Calculated properties

Compound; Space group; Case; Functional; Remark; Result
the gas-phase dissociative ionization e⁻ + HfF2(NH3) → HfF(NH3) + F⁺ + 2 e⁻; -; -; r2SCAN-D4//ωB97X-D3(BJ); "not checked against measurements; the spin-orbit correction may lower a closed shell slightly too much"; thermodynamic threshold energy at 0 K 24.37 eV
hydrolytic scission of the Si–C bond of SiF3–CH3, a molecular model of low-k organosilicate glass, promoted by ethylenediamine (EDA) in water; -; 3 additional explicit H₂O, etchant at 1 mol L⁻¹, associative reaction path; LC-ωPBE-D3(BJ)/SMD//B3LYP-D4; "this method missed its lab check; the change with temperature is unreliable"; base-10 logarithm of the per-bond Eyring rate in s⁻¹ at 80 °C and an etchant concentration of 1 mol L⁻¹ -8.3
diamond cubic Si; No. 227; N(Si)–V(Si) center, charge 0, spin 1/2, about Cs symmetry, nucleus: Si with 3 Si at 2.36 to 2.48 Å, 3.65 Å from the atom with the most spin, mean of 2 alike; DFT-HSE06; -; "spin density integrated over the atom's Voronoi cell 0.031 electrons; integrated s spin density inside the atomic PAW sphere 0.004 electrons; p-orbital spin population in the atom's PAW sphere 0.005 electrons; d contribution to the site's PAW-sphere spin magnetisation 0.003 electrons"
aqueous cleavage of the B-O bond of B(OH)2-OPO(OH)2 (a cluster model of borophosphosilicate glass) by water (helped by H3PO4); -; 3 additional explicit H₂O, etchant at 1 mol L⁻¹, associative reaction path; LC-ωPBE-D3(BJ)/SMD//B3LYP-D4; this method missed its lab check; "ΔG‡ at 25 °C (maximum rise in G from the reactants or any prior minimum) 35.0 kJ mol⁻¹; base-10 logarithm of the per-bond Eyring rate in s⁻¹ at 25 °C and an etchant concentration of 1 mol L⁻¹ 6.7"
free-standing (100) slab of polar orthorhombic (Pca21) ZrO2 with 6 cation layers; -; polar axis c, 1×2 cell, bare, doped with 1 Ti for Zr per 51 Å² cell, dopants in the middle layers; r2SCAN+rVV10; "not checked against measurements; includes the doped film's leaving its phase; the k-mesh can miss a band edge"; "IE (higher-E_vac face) 7.55 eV; surface ionization potential on the side where the vacuum level lies lower 7.49 eV; electron affinity of the surface with the higher vacuum level 4.08 eV; electron affinity relative to the lower of the film's two vacuum levels 4.02 eV; calculated band gap (counting any surface states) 3.47 eV"
CN* → C* + N* on Co(0001); -; -; rev-vdW-DF2; this method missed its lab check; forward activation barrier from the adsorbed reactant 1.84 eV
Al-substituted rutile TiO2 (16-f.u. supercell, 2 Al_Ti, 1 oxygen vacancy); -; lowest arrangement found, (110) film strained 50% of the way to the lattice of IrO2, space group Cm, the ideal rutile cell's axes a ≤ b, single domain at 0 K and fixed strain; r2SCAN+rVV10 with PBEsol's Born charges and ε∞; "this method missed its lab check; the rutile cell can't hold a distortion that may lower it; for one orientation of the dopants; the cell is polar, so this may be a frozen ferroelectric's response; undoped rutile TiO2 comes out much too soft"; "mean static relative permittivity 79.1; total (electronic + ionic) out-of-plane dielectric constant 71.2; static dielectric constant along a 72.3; b-axis static dielectric constant 72.3; static dielectric constant along c 92.7"
ZB GaAs; -; Fe(i), neutral defect with 2 unpaired electrons; PBEsol (partly with r2SCAN force constants) + T-matrix and Boltzmann transport; "the same calculation in r2SCAN missed its lab check; leaves out scattering by the defect's spin or reorientation"; "lattice thermal conductivity (LTC) with 1 × 10^17 defects/cm^3 at room temperature 35.9 W/(m·K); phononic thermal conductivity at room temperature with 1 × 10¹⁸ defects per cubic centimeter 35.5 W/(m·K); phonon contribution to the thermal conductivity at room temperature with 1 × 10¹⁹ defects per cm³ 32.4 W/(m·K); lattice thermal conductivity κL (300 K, 1e20 defects/cm³) 21.9 W/(m·K); κ_lat(300 K) at a defect concentration of 1×10²¹ cm⁻³ 9.90 W/(m·K)"
zb-AlN:Sr,Sn with Sr on 4.17% and Sn on 4.17% of cation sites; -; no applied stress, one SQS realization with cell contents Al44Sr2Sn2N48; DFT (LDA); not checked against measurements; relative energy with respect to the wurtzite phase 58.5 meV per formula unit
O2 molecule at an interstitial site in amorphous InGaZnO with an In:Ga:Zn ratio of 5:1:6; -; 0 charge state, spin-triplet O2 molecule, neither O coordinated to a metal; DFT-r2SCAN; a learned potential made the glass; "d(O–O) 1.224 angstrom; maximum harmonic wavenumber ν̃_max of the defect atoms, host held fixed 1434 cm-1; mean QTAIM charge of those O atoms -0.11 e"
reaction BH3* + Cl* → BH2* + HCl* on the Cu(111) surface; -; -; harmonic transition-state theory on r2SCAN+rVV10//rev-vdW-DF2; the same calculation in rev-vdW-DF2 missed its lab check on barriers; "log10 of the forward reaction rate per site in s⁻¹ at unit coverages and 200 °C -5.7; log10 of the forward reaction rate per site in s⁻¹ at unit coverages and 300 °C -2.3; log10 of the forward reaction rate per site in s⁻¹ at unit coverages and 400 °C 0.1; log10 of the reverse rate constant in s⁻¹ at 300 °C, per site at unit coverages 12.0"
Ca2N (calcium nitride); No. 166; cell and coordinates from the r²SCAN meta-GGA; LAK; without dispersion, so weakly bound layers or chains may lie too far apart; vF (Fermi-surface average) 5.50 ×10⁵ m/s
HCl-mediated Al–Sb bond scission in the AlSb model cluster Al(OH)2(H2O)-SbH2 in water; -; extra explicit H2O: 3, etchant: 1 mol/L, preassociated, pathway: metal binds incoming ligand first; ωB97M-V/SMD//B3LYP-D4; "this method missed its lab check; the metal has fewer neighbors than in many solids, so may react far more easily than its film; the metal may hold too few waters; ωB97M-V's barriers on metals are below measured ones"; "ΔG‡ at 25 °C (maximum rise in G from the reactants or any prior minimum) 32.0 kJ mol⁻¹; log10 k (Eyring, per bond, k in s⁻¹, 25 °C, 1 M preassociated etchant) 7.2"
gas-phase reaction LaCp2F → LaCp2 + F; -; -; ωB97M(2)//PBE0-D3(BJ); not checked against measurements; bond strength as the dissociation enthalpy at T = 298 K 644.5 kJ mol⁻¹
ferroelectric Pca2_1 Hf0.5Zr0.5O2(001) film sandwiched between W(110) electrodes under short-circuit conditions; -; 8 cation planes thick, ordered alloy, bcc W strained to fit the film, abrupt single-domain model, polarization counted from cubic fluorite, with Y in place of all the outermost cations and 1/2 O removed for each outermost cation at its top interface, at the bottom electrode; PBEsol on r2SCAN+rVV10 geometries; "the same calculation in r2SCAN+rVV10 missed its lab check; includes any change in the interface's bonding"; change in the interfacial barrier EC − EF on ferroelectric switching (P away from minus toward the electrode) -0.47 eV
SiCl(ads) on W(110); -; slab cell with a surface area of 1.14 nm²; rev-vdW-DF2; a forced packing, past saturation; "average formation energy per adsorbate at a coverage of 12.3 nm⁻², relative to gas-phase SiH4, HCl and H2 -1.56 eV; average formation energy per adsorbate at a coverage of 14.1 nm⁻², relative to gas-phase SiH4, HCl and H2 -0.82 eV"
electron-attachment-induced fragmentation of vapor-phase GeFI3 into GeFI2⁻ and neutral I; -; -; ωB97M-V//ωB97X-D3(BJ); not checked against measurements; thermodynamic threshold energy at 0 K -1.52 eV
pristine GaN(10-10); -; "surface Ga atom (bonded to 3 N, and to C of the adsorbate; 0.2 Å above the adsorbate-free surface's top heavy atom) beside reacted SiMe3(NMe2) (split into C4H12NSi (on Ga and N) and CH3 (on Ga)), 1.01 nm⁻² coverage"; r2SCAN ΔSCF on r2SCAN+rVV10 geometries; "its lab check passed, but had no case like this; its calibration, in a metal, may not carry over; other products may be lower"; EB(Ga 2p3/2) (adsorbate-free surface E_vac = 0, calibrated to one experimental line) 1121.95 eV
amorphous WO3 with 4.1 OH per nm² (a model of tungsten's native oxide) versus amorphous SiO2 with 4.1 OH per nm²; -; "initial uptake of tricarbonyl(trimethylenemethane)ruthenium after the inhibitor trimethoxy(propyl)silane (100 Pa; a full layer wherever it stays), precursor at 10 Pa"; transition-state theory on rev-vdW-DF2//r2SCAN+rVV10 (no better than guessing on published processes); "this method missed its lab check on sticking probabilities; first steps on ideal surfaces, not a film's selectivity; one patch of a glass that a learned potential made; the reference surface relaxed to a lower form; the slab has a lower form; this approach missed its lab check on selectivity; uptake on oxidised W is rough"; log₁₀ of the uptake-rate ratio of oxidized W to SiO2 at 150 °C -10.3
amorphous In-Ga-Zn-O (In:Ga:Zn = 1:4:1); -; "O atom (of a hydroxyl; neighbours Ga at 1.97 Å (which has 5 O), Ga at 2.03 Å (5 O); H at 0.976 Å; 0.98 Å from the defect) at interstitial H (charge +1; as a hydroxyl; nearest metals Ga at 2.5 Å, Ga at 2.5 Å, Ga at 2.7 Å, Ga at 2.7 Å and Ga at 2.8 Å)"; r2SCAN ΔSCF; "a learned potential made the glass; without the cell's charged background, about 0.2 eV higher per unit of positive charge"; oxygen 1s core-level binding energy minus its mean value in the film without defects 1.54 eV
C interstitial solute at the 70° (10 -6 -4 1)/(8 -6 -2 -9) asymmetric GB in hcp-Ru; -; site at rank 69 of 94 in descending stability according to a machine-learned interatomic potential, solute atoms per area 0.99 nm⁻²; PBEsol + Landauer transport; the same calculation in r2SCAN missed its lab check on pure metals' clean boundaries; "ΔγGB (specific resistance change from the clean GB) 0.030 fΩ m²; area-normalized resistance 0.792 fΩ m²; electron reflection coefficient R (mean), (10 -6 -4 1) side incidence 52.6 %; electron reflection coefficient R (mean), (8 -6 -2 -9) side incidence 58.3 %; Landauer G/A 0.6998 ×10¹⁵ S/m²"
second transition state in the aqueous cleavage of the Al-O bond of Al(OH)2(H2O)-OSi(OH)3 (a cluster model of a silicate of Al) by HF; -; "3 further explicit waters, etchant at 1 mol/L, a path on which the metal first binds the new group; at this point: H transfer"; ωB97M-V/SMD//B3LYP-D4; -; "Wiberg bond index of the Al–O bond to the leaving group 0.40; IAO-derived charge of the aluminum center 1.51 e; IAO partial charge of the leaving oxygen atom -0.97 e"
inward diffusion of H at the Mo(110) surface; -; 1.8 H atoms/nm², from its most stable site up to 2.15 Å deep to that 2.15 to 4.3 Å deep; rev-vdW-DF2; -; "effective barrier for the overall process, ZPE not included 0.25 eV; shift in activation energy due to zero-point vibrations -0.03 eV; rate prefactor ν at 300 °C 1.1e+13 s⁻¹"
dissociation of adsorbed HCHO into adsorbed CH2 and O on the Al/Rh-terminated RhAl(110) surface; -; -; r2SCAN+rVV10//rev-vdW-DF2; not checked against measurements; reaction energy for separately adsorbed reactants and products -0.46 eV